Crystal & Method & Remark & Valence band discontinuity ΔEv (positive if higher in HfSe2) [eV] \\
\hline
CdBr2 on HfSe2 & r²SCAN+rVV10 with HSE06 band edges & this method failed a lab check: barrier for holes & 2.01 \\